First-principles data

- Li₅NAt₂ (Immm): r²SCAN E_hull 0.0 meV/atom, calculated density 4.46 g cm⁻³, formation energy with SOC -0.770 eV/atom